Task: estimate the r2SCAN result for FrCsAgInCl6 (space group F-43m).
Answer: atomic volume 29 A^3/atom

Task: estimate the PET-MAD-S 1.6+D3(BJ) (machine-learned potential) result for ordered BCl0.5Br2.5 (space group Pm) (8 GPa).
Answer: atomic volume 21 A^3/atom